kesterite copper zinc germanium sulfide by AMSET without the carriers' screening of phonons (r2SCAN's bands fitted to HSE06's, with spin-orbit coupling) => POP share of the total electron scattering rate at 600 K (pure crystal) 90 %, n-type power factor anisotropy at 600 K (AMSET, best-axis peak over worst-axis value at the same doping) 1.8, (S²σ)_max along the best-performing axis (n-type, T = 600 K, AMSET) 12.3 μW/(cm K²), electrical conductivity at an electron concentration of 10¹⁹ cm⁻³ and 600 K (AMSET) 116 S/cm, AMSET-calculated mobility at 600 K for an electron concentration of 10¹⁹ cm⁻³ 72 cm²/Vs